First-principles data

Task: estimate the r2SCAN+rVV10 result for C4H7N3O2 in P21/c.
Answer: energy separation ΔE to the next valence band 0.05 eV

Q: What does r2SCAN meta-GGA give for SrAgSeF in P4/nmm?
A: The energy separation ΔE to the next valence band is 0.00 eV.

Task: estimate the r2SCAN+rVV10 result for Ba2ZnGeO in P21/m.
Answer: energy separation ΔE to the next valence band 0.14 eV

Q: What does r2SCAN meta-GGA give for Na2Mg2P3O9N in P213?
A: The energy separation ΔE to the next valence band is 0.00 eV.